First-principles data

K6TcAs4 (P6_3mc) was studied in r2SCAN+rVV10, where its Js equals 0.032 T and its spin polarization P at the Fermi energy equals 100 %. Within r2SCAN, Zr8Co2Ru (C2/m) is found to have a ρλ along the worst axis of 36.6 ×10⁻¹⁶ Ω m².